| crystal | symmetry | theory | remark | formation energy per atom [eV atom⁻¹] | measured |
|---|---|---|---|---|---|
| Ag2CdGeSe4 | P1 | PBE+D3(BJ) | - | -0.23 | - |
| hexagonal BeCe2As2Te | No. 187 | SevenNet-l3i5 (machine-learned potential) | doubtful: it relaxed to a cell whose proportions differ from the given one's by over 8% | -0.75 | - |
| In3GaAl3As7 | R3m | PBE+D3 | doubtful: it includes the strain energy of another functional's geometry | -0.33 | - |
| hexagonal B2NP | No. 187 | rev-vdW-DF2 | - | 0.11 | - |
| CTi2O6 | C2 | DFT (LDA) | doubtful: it includes the strain energy of another functional's geometry | -2.62 | - |
| KAlHf2O6 | P4/mmm | SCAN | doubtful: it includes the strain energy of another functional's geometry | -2.73 | - |
| orthorhombic Si3C2Ge | No. 36 | SCAN | doubtful: it includes the strain energy of another functional's geometry | 0.11 | - |
| Ti4S3Se3Te2 | Pm | DFT (LDA) | doubtful: it includes the strain energy of another functional's geometry | -1.09 | - |
| orthorhombic SnSiO4 | No. 65 | DFT-PBEsol | - | -2.15 | - |
| beta-pyrochlore CsOs2O6 | - | DFT-PBE | doubtful: it includes the strain energy of another functional's geometry | -1.29 | - |
| trigonal AuBiS2 | No. 156 | PET-OMAD-S (machine-learned potential) | - | 0.01 | - |
| CsCl-type nickel monosilicide | - | DFT-PBE | - | -0.28 | NiSi (Pnma): formation enthalpy = -89.6 kJ/mol (298 K) |